When NdMg₅Ni in Cmcm, no. 63 is calculated with r2SCAN, the spectral reflectance R(λ) at 450 nm is 67 %, the spectral reflectance R(λ) at 550 nm is 67 %, the spectral reflectance R(λ) at 633 nm is 67 % and the spectral reflectance R(λ) at 650 nm is 67 %. When MnFe3S4 in P-43m is calculated with r2SCAN, the net magnetization is 0.00 μ_B/atom. When CaYbGe₂N₄ in I4̄, no. 82 is calculated with r2SCAN, the magnitude of e²qQ/h at the N site is 2.06 MHz and the N NQR frequency ν_NQR (highest line) is 1.71 MHz. When Y4TeS2 in R-3m is calculated with r2SCAN+rVV10, the average volume per atom is 25.4 Å3/atom. We ran r2SCAN on Ca₂NiIr₃Sb₄ in P4̄m2, no. 115 and found that its spectral reflectance R(λ) at 450 nm is 38 %, its spectral reflectance R(λ) at 550 nm is 46 %, its spectral reflectance R(λ) at 633 nm is 51 % and its spectral reflectance R(λ) at 650 nm is 52 %. When Ti₆Bi₂N in P3̄m1, no. 164 is calculated with r2SCAN, the bulk modulus under hydrostatic loading is 111 GPa. We ran r2SCAN on Mg₄Cu₃Au in P4/mmm, no. 123 and found that its avg. Bader charge (Mg) is 1.57 e, its avg. Bader charge (Cu) is -1.37 e and its avg. Bader charge (Au) is -2.18 e. We ran r2SCAN on Nb₅WMo₄ in P4/mmm, no. 123 and found that its Re(ε) at 633 nm is -3.8 and its absorptive part ε2 of the complex permittivity for 633 nm light is 19. When Ca₂Ni₃Ga₉ in C2/c, no. 15 is calculated with r2SCAN, the average volume per atom is 15.8 Å3/atom. When Hf4AlC3 in P63/mmc is calculated with r2SCAN, the Re(ε) at 633 nm is 6.3 and the absorptive part ε2 of the complex permittivity for 633 nm light is 20. When ScNi₄Al₃ in R3̄m, no. 166 is calculated with r2SCAN, the average Bader volume of Sc is 9.5 Å³, the average Bader volume of Ni is 17.7 Å³ and the average Bader volume of Al is 7.1 Å³. We ran r2SCAN on Ni₅Pt₆Zn in Cmmm, no. 65 and found that its net magnetization is 0.54 μ_B/atom. We ran r2SCAN on YAcGeO₅ in C2/c, no. 15 and found that its Ge–O nearest-neighbor distance is 1.77 Å, its Y–O nearest-neighbor distance is 2.12 Å and its Ac–O nearest-neighbor distance is 2.30 Å. When Nb₄Cr₅MnFe₂ in Amm2, no. 38 is calculated with r2SCAN, the average volume per atom is 13.9 Å3/atom. We ran r2SCAN+rVV10 on C₁₆H₁₇NO₅ in P1̄, no. 2 and found that its number of 2p electrons per carbon atom in filled states is 2.7, its carbon 2p band centre (filled states only, valence band top at zero) is -5.08 eV, its number of 1s electrons per hydrogen atom in filled states is 0.6, its hydrogen 1s band centre (filled states only, valence band top at zero) is -6.15 eV, its number of 2p electrons per oxygen atom in filled states is 4.6 and its oxygen 2p band centre (filled states only, valence band top at zero) is -3.91 eV. We ran r2SCAN on ZrAg₂ in Cmcm, no. 63 and found that its d ln μ/d ln V of the magnetic moment μ is 0.69 and its bulk modulus under hydrostatic loading is 117 GPa. We ran r2SCAN on Ca6PtAg in Amm2 and found that its color coordinate L* is 86, its CIE a* is -2, its b* value is 11 and its C* value in CIELAB color space is 11. We ran r2SCAN+rVV10 on K₃SiS₃ in C2/m, no. 12 and found that its conduction-band effective mass along b is 0.41 m_e, its me* at 6° from [101̄] is 0.51 m_e and its me* at 10° from [101] is 3.1 m_e. When Fr₂Ag₂TiSe₄ in C222, no. 21 is calculated with r2SCAN+rVV10 shifted to the HSE06 gap, the static refractive index n(0) is 2.34, the electronic part of the relative permittivity (εel) is 5.46, the refractive index at 589 nm is 2.54, the long-wavelength Δn is 0.068, the Δn(589 nm) is 0.087 and the threshold energy for direct absorption of 1 per micrometer is 2.73 eV. When Cu₅ZnGa₂ in P4/mmm, no. 123 is calculated with r2SCAN, the average Bader volume of Cu is 12.2 Å³, the average Bader volume of Zn is 11.9 Å³ and the average Bader volume of Ga is 13.3 Å³. We ran r2SCAN on CrUSe₃ in Pnma, no. 62 and found that its computed band-gap energy (incl. SOC) is 0.00 eV. When Sr₂CuAl in Amm2, no. 38 is calculated with r2SCAN, the magnitude of e²qQ/h at the Al site is 3.65 MHz and the Al NQR frequency ν_NQR (highest line) is 0.986 MHz. We ran r2SCAN+U+rVV10 on MnH₂Br₄ in P1̄, no. 2 and found that its me* (DOS) is 5.8 m_e, its effective conduction band density of states (300 K) is 3.5e+20 cm⁻³, its energy of the next same-spin conduction band above the lowest conduction band is 0.28 eV, its hole effective mass is 1.4 m_e, its density-of-states mass md* for holes is 4.1 m_e and its hole effective density of states (Nv) at 300 K is 2.1e+20 cm⁻³. When AgSnIrS₃ in Cmcm, no. 63 is calculated with r2SCAN, the ε2 at 0.5 eV excluding the intraband (Drude) term is 8.2, the ε2 at 0.75 eV excluding the intraband (Drude) term is 11, the ε2 at 1 eV excluding the intraband (Drude) term is 3.2, the ε2 at 1.25 eV excluding the intraband (Drude) term is 3.2, the ε2 at 1.5 eV excluding the intraband (Drude) term is 3.3 and the ε2 at 2 eV excluding the intraband (Drude) term is 6.7.